- Li2PtH2 (Immm): r2SCAN meta-GGA volume 9.8 Å³ per atom
- TaAuN₂ (R3̄m): HSE06 hybrid DFT calculated lowest direct bandgap 0.94 eV
- Au₃Cs₄I₁₃ (Im3̄): DFT (PBEsol) volume 42.5 Å³ per atom
- TcCrO₄ (P2₁/c): r2SCAN+U maximum local magnetic moment 2.33 μ_B, magnetization 0.00 T, lowest energy among non-FM spin configurations, referenced to FM -19 meV per magnetic atom
- CsCuHgTe2 (I-4m2): r2SCAN meta-GGA formation energy from the elements -0.48 eV atom⁻¹
- aluminum oxybromide (Pca2₁): rev-vdW-DF2 calculated offset of the lowest direct gap above the band gap Eg in a free-standing single layer 0.02 eV, ionisation energy of a free-standing layer 7.01 eV, vacuum level difference across the freestanding monolayer 0.00 eV, calculated Eg(monolayer) − Eg(bulk) 0.29 eV, total magnetic moment per area of an isolated single layer 0 μB per nm²
- NaGa4Br5 (Cmcm): r2SCAN+rVV10 theoretical density 4.32 g/cm^3, decomposition energy ΔEd (compound minus competing phases) 133 meV/atom, cohesive energy per atom 2.81 eV atom⁻¹
- Sn₂Mn₅Cr₄ (R3̄m): DFT (PBEsol) formation energy from the elements 0.19 eV atom⁻¹
- AuAgF₅ (P2/c): r2SCAN meta-GGA total magnetic moment per atom 0.00 Bohr magnetons per atom
- PdRb₂I₂Br₄ (I4/mmm): HSEsol total magnetic moment per atom 0.00 Bohr magnetons per atom
- LiLuF4 (I41/a): PBE0 formation energy from the elements -3.89 eV atom⁻¹
- In₇Ni₁₄Co (C2/m), double counting: fixed, kelvin: 600: PBEsol+DMFT at 600 K with a fixed double counting, paramagnetic PM-state E_gap (DMFT) 0.0 eV, DFT+DMFT mass enhancement factor 2.1, Sommerfeld parameter γ per f.u. in dynamical mean-field theory (DMFT) 123.4 mJ/(mol K²), max. long-lived local moment mz (DMFT, PM phase) 1.1 μ_B, maximum instantaneous local moment along a single axis (DMFT) 1.63 μ_B